Crystal & Theory & d(H–Ge) of the broken bond in the product [angstrom] & H-Ge Mayer BO (cleaved bond, product) & Product H-O bond length (bond formed by the reaction) [angstrom] & Mayer bond order (MBO) of the newly formed H–O bond in the product & Product Ge-O bond length (bond formed by the reaction) [angstrom] & Mayer bond order (MBO) of the newly formed Ge–O bond in the product \\
\hline
gas-phase addition reaction of RuO$_{4}$ with GeH$_{4}$ giving RuO$_{2}$(GeH$_{3}$O)(OH) & ωB97X-D3(BJ) & 3.92 & 0.00 & 0.97 & 0.93 & 1.80 & 0.87 \\